Computed values

Task: estimate the DFT-r2SCAN result for Sr2Mn2O5 in Pbam, No. 55 ((010) plane strained biaxially by +0.75%) (remark: not the ground state).
Answer: magnetic moment per atom 0.9 μB per atom

Task: estimate the PBE+U result for CsNiAlF6 in Imma, No. 74.
Answer: magnetic moment per atom 0.0 μB per atom

Q: What does WC give for VMnFe4 in P-6m2, No. 187 ((0001) plane strained biaxially by +1.5%) (remark: doubtful)?
A: The magnetic moment per atom is 1.2 μB per atom.

Task: estimate the PBE+U result for NiZnMn4O8 in C2/m, No. 12.
Answer: magnetic moment per atom 0.1 μB per atom